First-principles data

Zr2Se3 (zirconium selenide) [C2/m] by r²SCAN+rVV10 => spin polarisation of the current, negative for the minority spin 0.00 %, root-mean-square Fermi velocity 5.07 10⁵ m/s, lowest plasma frequency of any direction 2.97 eV, resistivity times mean free path 18.6 10⁻¹⁶ Ω m², resistivity times mean free path, along the best axis 16.2 10⁻¹⁶ Ω m², resistivity times mean free path, along the worst axis 25.6 10⁻¹⁶ Ω m²
MgIrSb [F-43m] by r2SCAN => spin polarisation of the current, negative for the minority spin 0.00 %, lowest plasma frequency of any direction 6.56 eV, highest plasma frequency of any direction 6.56 eV, resistivity times mean free path 9.1 10⁻¹⁶ Ω m², resistivity times mean free path, along the best axis 9.1 10⁻¹⁶ Ω m², resistivity times mean free path, along the worst axis 9.1 10⁻¹⁶ Ω m²
Zr-Nb-W compound ZrNb2W [Fm-3m] by r2SCAN => spin polarisation of the current, negative for the minority spin 0.00 %, lowest plasma frequency of any direction 7.70 eV, highest plasma frequency of any direction 7.70 eV, resistivity times mean free path 4.9 10⁻¹⁶ Ω m², resistivity times mean free path, along the best axis 4.9 10⁻¹⁶ Ω m², resistivity times mean free path, along the worst axis 4.9 10⁻¹⁶ Ω m²
AuGeTe [P213] by r²SCAN+rVV10 => spin polarisation of the current, negative for the minority spin 0.00 %, root-mean-square Fermi velocity 5.26 10⁵ m/s, lowest plasma frequency of any direction 3.63 eV, resistivity times mean free path 21.4 10⁻¹⁶ Ω m², resistivity times mean free path, along the best axis 21.4 10⁻¹⁶ Ω m², resistivity times mean free path, along the worst axis 21.4 10⁻¹⁶ Ω m²
niobium monoxide [Pm-3m] by r2SCAN => spin polarisation of the current, negative for the minority spin 0.00 %, lowest plasma frequency of any direction 5.25 eV, highest plasma frequency of any direction 5.25 eV, resistivity times mean free path 11.4 10⁻¹⁶ Ω m², resistivity times mean free path, along the best axis 11.4 10⁻¹⁶ Ω m², resistivity times mean free path, along the worst axis 11.4 10⁻¹⁶ Ω m²
titanium trialuminide [I4/mmm] by r2SCAN => spin polarisation of the current, negative for the minority spin 0.00 %, lowest plasma frequency of any direction 2.26 eV, highest plasma frequency of any direction 3.77 eV, resistivity times mean free path 21.4 10⁻¹⁶ Ω m², resistivity times mean free path, along the best axis 17.0 10⁻¹⁶ Ω m², resistivity times mean free path, along the worst axis 44.2 10⁻¹⁶ Ω m²
Sc2BiTe (scandium bismuth telluride) [Pbcm] by r2SCAN => spin polarisation of the current, negative for the minority spin 0.00 %, lowest plasma frequency of any direction 2.40 eV, highest plasma frequency of any direction 3.64 eV, resistivity times mean free path 25.0 10⁻¹⁶ Ω m², resistivity times mean free path, along the best axis 15.9 10⁻¹⁶ Ω m², resistivity times mean free path, along the worst axis 37.2 10⁻¹⁶ Ω m²
Zr2NiSi [P21/m] by r2SCAN => spin polarisation of the current, negative for the minority spin 0.00 %, lowest plasma frequency of any direction 2.55 eV, highest plasma frequency of any direction 3.91 eV, resistivity times mean free path 15.2 10⁻¹⁶ Ω m², resistivity times mean free path, along the best axis 10.9 10⁻¹⁶ Ω m², resistivity times mean free path, along the worst axis 23.6 10⁻¹⁶ Ω m²